Simulation summary

- AlWCl8 (Cmcm): r²SCAN+U+rVV10 (remark: the magnetic order is undecided) total magnetic moment per atom 0.10 Bohr magnetons per atom
- BaUSb2N (P4/nmm): r2SCAN (remark: the magnetic order is undecided) total magnetic moment per atom 0.25 Bohr magnetons per atom
- bismuth orthoborate (R-3c): r²SCAN+rVV10 total magnetic moment per atom 0.00 Bohr magnetons per atom
- LiCu2TaSe4 (P-42m): vdW-DF-cx total magnetic moment per atom 0.00 Bohr magnetons per atom
- cubic perovskite potassium metavanadate: PBE total magnetic moment per atom 0.00 Bohr magnetons per atom
- Ra2AgO3 (C2/m): r2SCAN total magnetic moment per atom 0.00 Bohr magnetons per atom
- NbW2B6 (P6/mmm): r2SCAN total magnetic moment per atom 0.00 Bohr magnetons per atom
- Ag2HgO2 (C2/c): r²SCAN+rVV10 total magnetic moment per atom 0.00 Bohr magnetons per atom
- EuICl (P4/nmm): r²SCAN+rVV10 total magnetic moment per atom 2.33 Bohr magnetons per atom
- K3CuCl5 (C2/c): r²SCAN+rVV10 (remark: the magnetic order is undecided) total magnetic moment per atom 0.11 Bohr magnetons per atom
- Ca3Ag2Zn2P4 (P-3m1): r²SCAN+rVV10 total magnetic moment per atom 0.00 Bohr magnetons per atom
- antimony telluroiodide (P3m1): r²SCAN+rVV10 total magnetic moment per atom 0.00 Bohr magnetons per atom
- AlCrVO7 (P1): r²SCAN+U total magnetic moment per atom 0.00 Bohr magnetons per atom
- Cs2Ta3I6Cl3 (C2/m): rev-vdW-DF2 total magnetic moment per atom 0.00 Bohr magnetons per atom
- BaSbO3 (Fm-3m): r2SCAN total magnetic moment per atom 0.00 Bohr magnetons per atom
- CuHgSeI (P2/m): HSE06+D3 total magnetic moment per atom 0.00 Bohr magnetons per atom
- Cs3AgO (P63/mmc): r2SCAN total magnetic moment per atom 0.00 Bohr magnetons per atom
- Rb2GeCl4 (I4/mmm): r2SCAN total magnetic moment per atom 0.00 Bohr magnetons per atom
- TlCN (R3m): r2SCAN total magnetic moment per atom 0.00 Bohr magnetons per atom
- Hf3Zr2CoSn3 (P63/mcm): r2SCAN total magnetic moment per atom 0.06 Bohr magnetons per atom
- Na2MnVF6 (P21/c): PBE total magnetic moment per atom 0.20 Bohr magnetons per atom
- Li3Co2O6 (Fdd2): r²SCAN+U (remark: the magnetic order is undecided) total magnetic moment per atom 0.09 Bohr magnetons per atom
- Rb2CuInI6 (P21/c): r²SCAN+rVV10 total magnetic moment per atom 0.00 Bohr magnetons per atom
- ZrCu (Pm-3m): PBE total magnetic moment per atom 0.20 Bohr magnetons per atom
- LiSiO(OH)3 (P1): r²SCAN+rVV10 total magnetic moment per atom 0.00 Bohr magnetons per atom
- Mn2IrGe (I4/mmm): r2SCAN total magnetic moment per atom 0.00 Bohr magnetons per atom
- LiBi2SbO6 (P21/c): HSE06 total magnetic moment per atom 0.00 Bohr magnetons per atom
- BaGaSiH (P3m1): HSE06 total magnetic moment per atom 0.00 Bohr magnetons per atom
- uranium borocarbide (Pnma): r2SCAN total magnetic moment per atom 0.00 Bohr magnetons per atom
- Y3Pt3Ga8 (C2/m): r2SCAN total magnetic moment per atom 0.00 Bohr magnetons per atom
- Na2AgAs (Cmcm): r²SCAN+rVV10 total magnetic moment per atom 0.00 Bohr magnetons per atom
- ScAlCO (P63mc): r2SCAN total magnetic moment per atom 0.00 Bohr magnetons per atom